Calculated properties

According to PW91, TiPdSi2 (P2_1/m) has a density of states N(E) averaged over approximately E_F ± 0.2 eV of 0.330 states/eV per atom.

At the PBE level, CaMgGe4O10 (P1) (remark: doubtful) shows a hole effective mass m_h* harmonically averaged over directions of 3.903 m0.